Σ17 (223)[1-10] symmetric tilt grain boundary in bcc W by r2SCAN => d$_{min}$(W-W) 2.47 Å